Compound  Symmetry  Case  Method  Remark  Result
otherwise H-terminated diamond (111) surface  -  reaction H(g) + F* → HF(g) (abstraction by a radical) at a surface C atom, with an H-terminated C neighbour, 0.88 nm² supercell  RPBE//r2SCAN+rVV10  not checked against measurements  adsorption energy prior to reaction, negative for binding 0.03 eV; reaction energy with both reactants and products at infinite separation -1.20 eV; ΔE_rxn from the separated reactants to the adsorbed products, prior to desorption -1.14 eV; energy required to desorb the gaseous product -0.06 eV
first transition state in the aqueous cleavage of the Si-C bond of Si(OH)3-CF3 (a cluster model of a low-k film, as made or after a plasma) by HF  -  3 further explicit waters, etchant at 1 mol/L, associative path; at this point: Si-F forms and 2 H transfers  B3LYP-D4/C-PCM  -  r(Si–C_leaving) 1.937 Å; magnitude of the unstable-mode frequency 169 1/cm; forming Si–F bond distance 2.383 Å; angle θ between the incipient bond and the bond to the leaving group (LG) 179 degrees
CCCHC(C)O* → CCCHCC* + O* on Al/Cu-terminated θ-CuAl₂(101)  -  -  optB88-vdW//rev-vdW-DF2  not checked against measurements  ΔE_rxn (species adsorbed separately) -0.88 eV
gas-phase protolysis Ir(MeCp)(chd) + HBr → Ir(chd)Br + MeCpH  -  MeCpH: 1-methylcyclopentadiene, chd: 1,3-cyclohexadiene  transition-state theory with Eckart tunneling on PW6B95-D3(BJ)//ωB97X-D3(BJ)  the same calculation in ωB97M-V missed its lab check on rates  common logarithm of the high-pressure limiting rate coefficient in cm³ molecule⁻¹ s⁻¹ at 100 °C -26.4; common logarithm of the high-pressure limiting rate coefficient in cm³ molecule⁻¹ s⁻¹ at 200 °C -23.7; common logarithm of the high-pressure limiting rate coefficient in cm³ molecule⁻¹ s⁻¹ at 300 °C -22.0; common logarithm of the high-pressure limiting rate coefficient in cm³ molecule⁻¹ s⁻¹ at 400 °C -20.7
short-circuited Ru(0001)/ZrO₂(111)/Ru(0001) capacitor with a polar Pca2_1 film  -  6 cation planes thick, hcp Ru strained to fit the film, abrupt single-domain model, polarization counted from cubic fluorite, with 1/2 O removed and 1/2 F added for each outermost cation at its top interface, polarized away from the top interface  RPBE on r2SCAN+rVV10 geometries  not checked against measurements  shift in the top-electrode electron injection barrier, referenced to the stoichiometric interface -0.21 eV
polar Pca2₁ Hf₀.₅Zr₀.₅O₂ containing Ca on 6.25% of cation sites together with compensating O-site vacancies on 3.12% of O sites  -  Hf₁₅Zr₁₅Ca₂O₆₂ SQS (one configuration), (111) film strained biaxially by -2%, collective polarization reversal with role reversal of polar and spacer layers  PBEsol  the same calculation in r2SCAN+rVV10 missed its lab check; real films switch at far lower fields  intrinsic Ec from the steepest slope of the path (forward) 9.1 MV/cm; intrinsic coercive field for backward switching, from the steepest slope of the energy path 3.3 MV/cm
HfO2  Pca21  C on O's site next to C on O's site, charge -1, spin 1/2, on the O site with 4 Hf at a mean 2.18 Å and the O site with 4 Hf at a mean 2.18 Å, about C1 symmetry, nucleus: Hf with 6 O at 2.05 to 2.42 Å and 1 C at 2.52 Å, 2.52 Å from the atom with the most spin  HSE06  hardly checked against measurements for such a metal; the electron may be partly the host's own; the orbital term is left out, and may be large; the isotropic part lacks core polarization  principal component of A(¹⁷⁷Hf) with the smallest absolute value 43.9 MHz; principal component of A(¹⁷⁷Hf) with the second-largest magnitude 46.0 MHz; ¹⁷⁷Hf A-tensor eigenvalue of largest magnitude 63.9 MHz
reaction Ru(chd)(CO)3* → Ru(cyclo[CH2CHCHCHCHCH])(CO)3* + H* on Al-terminated RuAl(100) precovered with 16.1 H per nm²  -  1.61 nm² cell, chd: 1,3-cyclohexadiene  harmonic transition-state theory on optB88-vdW//rev-vdW-DF2  the same calculation in rev-vdW-DF2 missed its lab check on clean surfaces' barriers; may be too fast, as any rise to the separated fragments isn't counted  log₁₀ of the forward rate constant kf (s⁻¹) at 200 °C 1.0; log₁₀ of the forward rate constant kf (s⁻¹) at 300 °C 3.1; log₁₀ of the forward rate constant kf (s⁻¹) at 400 °C 4.6
ZB gallium arsenide  -  osmium replacing gallium, M_tot = 0 μ_B at q = +1, M_tot = 1 μ_B at q = 0  DD-r2SCAN + one-dimensional multiphonon theory with HSE06 coupling  other routes probably dominate; such values missed their lab check badly, and real capture can be far faster  direct NMP hole capture cross section, 300 K, charge state 0 6e-23 cm²
clean gold (111) surface  -  ordered monolayer of the sulfonic acid C10H5F17O3S (R-SO3H → RSO3* + ½ H2, R = 1H,1H,2H,2H-perfluorodecyl), 2.75 × 10¹⁴ molecules/cm², 1 per cell  rev-vdW-DF2  this kind of calculation missed its lab check; such changes were mostly too negative; without the herringbone reconstruction  work function shift ΔΦ on coating 0.67 eV
TS of the protolysis TaCl₅(g) + CH₃C(O)OH(g) → Ta(CH₃C(O)O)Cl₄(g) + HCl(g)  -  singlet-state reaction  ωB97X-D3(BJ)  -  abs(ν_imag) 126 1/cm; Σq_Hirshfeld (atoms of reactant 1) 0.01 e
clean (110) facet of rutile-structured SnO₂  -  ligand transfer O* + Htfac → O-H* + tfac* (tfac = trifluoroacetylacetonate), which hands tfac to a top Sn atom (originally bonded to 5 O), cell area 1.29 nm²  r2SCAN+rVV10  not checked against measurements; sensitive to the slab's thickness  pre-reaction adsorption energy, negative for a bound state -1.95 eV; energy change from the separated reactants to the product -3.18 eV
a-InGaZnO (In:Ga:Zn = 2:1:3)  -  Zn atom (bonded to 4 O; 3.70 Å from the defect) at an O vacancy (charge 0; the missing O was bonded to 2 In and 2 Zn; nearest metals In at 1.6 Å, Zn at 1.8 Å, In at 2.3 Å, Zn at 2.5 Å and Zn at 3.4 Å)  HSE06 on r2SCAN geometries  such values missed their lab check; a learned potential made the glass  C_Q(⁶⁷Zn) 18.2 MHz
rearranged form of bare β-Si3N4(0001)  -  one impact of a neutral 25 eV Ar atom, incident along the normal, aimed at a point 0.1 Å from the middle of the widest gap between the top atoms, on a line that passes 0.24 Å from N 1.7 Å below the top and 1.54 Å from Si 1.9 Å below the top, slab at 0 K, depths below the host's highest atom, negative above it  r2SCAN molecular dynamics  one trajectory, not a mean  total kinetic energy of the slab atoms after 70.8 fs 4.71 eV; total kinetic energy of the slab atoms after 98.5 fs 6.58 eV; total kinetic energy of the slab atoms after 135 fs 7.14 eV; total kinetic energy of the slab atoms after 151.8 fs 6.40 eV; total kinetic energy of the slab atoms after 167.9 fs 4.90 eV; total kinetic energy of the slab atoms after 201.4 fs 5.84 eV
α-cristobalite SiO2(101) with 4.9 single silanols per nm²  -  band of the O-H stretch of OH bonded to Si (one mode per cell) at the reacting site after the step O-H* + SiMe3(NMe2) → O-SiMe3* + HNMe2, 1.6 nm² cell  HSE06-D3(BJ)  not checked against measurements; the product may have lower forms  surface-normal component of the infrared intensity per cell 20 km/mol
4H-silicon carbide  -  calcium replacing silicon, 4H polytype, charge 0, spin 1, on the quasi-cubic site of Si, about Cs symmetry, nucleus: C with 3 Si at 1.84 to 1.86 Å and 1 Ca at 2.24 Å, with the most spin, mean of 2 alike  r2SCAN on HSE06 geometries  -  integrated spin magnetization in the atom's Voronoi volume 0.576 electrons